crystal  case  theory  remark  isotropic hyperfine constant a_iso for C-13 on the atom carrying the most spin, charge state -1 [MHz]
Si vacancy near the interface of SiO2 on the (11-20) face of 4H-SiC  interface 2, site 0.7 Å inside 4H-SiC, with 3 C and 1 O nearest neighbours bonded  HSE  one site in one model; the defect moves or rebonds away from this site; its rebonding leaves an atom further out short of a bond; this method missed its lab check  104.2